r2SCAN+rVV10+SOC gives Tl2TiCl2Br4 in C2/m (remark: doubtful: it includes the strain energy of another functional's geometry) an E_form of -1.45 eV atom⁻¹.

HSE06 hybrid DFT gives VNb2ZrN4 in No. 44 (remark: doubtful: it includes the strain energy of another functional's geometry) an E_form of -1.33 eV atom⁻¹.

vdW-DF3-opt1 gives Ca2Pd2Au3 in C2/m (remark: doubtful: it includes the strain energy of another functional's geometry) an E_form of -0.67 eV atom⁻¹.

MACE-MPA-0+D3(BJ) (machine-learned potential) gives Ba2SrIn2As3P in Cm an E_form of -0.83 eV atom⁻¹.

DFT-LDA gives HgCd3S3Te in No. 25 (remark: doubtful: it includes the strain energy of another functional's geometry) an E_form of -0.48 eV atom⁻¹.

HSE06 hybrid DFT predicts that Sn2Cd2PSb3 in No. 5 has an E_form of -0.10 eV atom⁻¹.

BLYP gives Ti2TaO6 in No. 136 (remark: doubtful: it includes the strain energy of another functional's geometry) an E_form of -3.12 eV atom⁻¹.

r2SCAN meta-GGA predicts that In2Pd in No. 225 has an E_form of -0.48 eV atom⁻¹.

PET-MAD-S 1.6 (machine-learned potential) predicts that Mg2C3 (magnesium sesquicarbide) in No. 58 has an E_form of -0.01 eV atom⁻¹. As measured, it has a formation enthalpy of 79.5 kJ/mol (298 K).

r2SCAN meta-GGA predicts that AgCuIn2Te4 in I-42m has an E_form of -0.37 eV atom⁻¹.

optB88-vdW predicts that Al5Co2Ru3 in No. 10 (remark: doubtful: it includes the strain energy of another functional's geometry) has an E_form of -0.62 eV atom⁻¹.

mBEEF gives Al5Ir4Ti in No. 123 (remark: doubtful: it includes the strain energy of another functional's geometry) an E_form of -0.97 eV atom⁻¹.

r2SCAN+rVV10 gives rh-indium oxide an E_form of -1.89 eV atom⁻¹. Experiment gives it a formation enthalpy of -925.92 kJ/mol (α, 298 K).

r2SCAN meta-GGA gives Al2Mo2Ti in No. 127 an E_form of -0.28 eV atom⁻¹.

DFT (PBEsol) predicts that AlZn3V3 in No. 176 has an E_form of -0.06 eV atom⁻¹.

HSE06 hybrid DFT gives Ta2CoIrGe2 in Cmm2 (remark: doubtful: it includes the strain energy of another functional's geometry) an E_form of -0.20 eV atom⁻¹.

DFT (PBEsol) predicts that Ni4Zr3Si4 in No. 71 has an E_form of -0.97 eV atom⁻¹.

PET-OMAD-S+D3(BJ) (machine-learned potential) gives MgZnTe2 in Pmn21 an E_form of -0.52 eV atom⁻¹.

rSCAN gives Zn3Pt2Pd2Sc2 in No. 8 (remark: doubtful: it includes the strain energy of another functional's geometry) an E_form of -0.84 eV atom⁻¹.

SCAN predicts that Pd4Ti3Sb4 in No. 121 (remark: doubtful: it includes the strain energy of another functional's geometry) has an E_form of -0.76 eV atom⁻¹.

HSE06 hybrid DFT gives GaInAg2Y4 in No. 166 (remark: doubtful: it includes the strain energy of another functional's geometry) an E_form of -0.54 eV atom⁻¹.

HSE06 hybrid DFT predicts that Al6Ga4TiHf in No. 121 has an E_form of -0.23 eV atom⁻¹.

r2SCAN meta-GGA gives SrCd2Ge2 in I4/mmm an E_form of -0.36 eV atom⁻¹.

HSE06 hybrid DFT predicts that ZrLa2MgO6 in No. 14 has an E_form of -3.44 eV atom⁻¹.